First-principles data

According to r²SCAN, Ni at the Σ9 (221)[1-10] symmetric tilt grain boundary in fcc Rh (substituting for Rh, 1.15 solute atoms per nm²) has a nearest-neighbor Ni-Rh distance (shortest) of 2.59 Å, a Bader charge of the Ni solute of 0.24 e and a GB expansion along the plane normal, referenced to the clean GB of -0.02 Å.